{"formula": "CuHfGe", "sg": "#62", "xc": "r2SCAN meta-GGA", "remark": "metallic, and in good metals electrons carry most of the heat", "bulk over shear modulus": 1.97, "longitudinal sound speed [km/s]": 4.81, "transverse sound speed [km/s]": 2.65, "mean sound speed [km/s]": 2.95, "Debye temperature [K]": 351, "minimum lattice thermal conductivity [W/(m K)]": 0.90}